Calculated properties

| Crystal | Symmetry | Theory | Work function φ [eV] |
|---|---|---|---|
| NbSe₅(201̄) slab | No. 12 | rev-vdW-DF2 | 4.9 |